Task: estimate the harmonic transition-state theory on optB88-vdW//rev-vdW-DF2 result for the reaction AlH(CH3)2* + RhCl(PF3)2* → AlH(CH3)2Cl* + Rh(PF3)2* on the Al/Rh-terminated RhAl(110) surface (remark: the same calculation in rev-vdW-DF2 missed its lab check on barriers; a bond is so stretched that an adsorbate may be little more than its pieces; the barrier may be far too high, as the path may not begin at the reactant's lowest pose; only an estimate, as no saddle converged).
Answer: log10 of the forward reaction rate per site in s⁻¹ at unit coverages and 200 °C -4.9, log10 of the forward reaction rate per site in s⁻¹ at unit coverages and 300 °C -2.1, log10 of the forward reaction rate per site in s⁻¹ at unit coverages and 400 °C -0.1 and log10 of the site-normalized backward rate constant in s⁻¹ at unit coverages, 300 °C -8.4

Q: What does harmonic transition-state theory on rev-vdW-DF2 give for CH2CNHCH2* → CH2CNHCH* + H* on Ru(0001) (remark: this method missed its lab check on barriers)?
A: The log10 of the forward rate constant in s⁻¹ at 200 °C is 9.4, the log10 of the forward rate constant in s⁻¹ at 300 °C is 10.1, the log10 of the forward rate constant in s⁻¹ at 400 °C is 10.6 and the log10 of the site-normalized backward rate constant in s⁻¹ at unit coverages, 300 °C is 7.8.

Task: estimate the harmonic transition-state theory on rev-vdW-DF2 result for TiNCl* dissociation into TiCl* and N* on the N/Ti-terminated TiN(100) surface (remark: this method missed its lab check on barriers).
Answer: log10 of the forward rate constant in s⁻¹ at 200 °C -21.7, log10 of the forward rate constant in s⁻¹ at 300 °C -15.7, log10 of the forward rate constant in s⁻¹ at 400 °C -11.5 and log10 of the site-normalized backward rate constant in s⁻¹ at unit coverages, 300 °C 10.1

Task: estimate the harmonic transition-state theory on RPBE//rev-vdW-DF2 result for the reaction AlH2(N(CH3)3)* → AlH2* + N(CH3)3* on Al/Ni-terminated NiAl(110).
Answer: log10 of the forward rate constant in s⁻¹ at 200 °C 8.1, log10 of the forward rate constant in s⁻¹ at 300 °C 9.1, log10 of the forward rate constant in s⁻¹ at 400 °C 9.8 and log10 of the site-normalized backward rate constant in s⁻¹ at unit coverages, 300 °C 11.1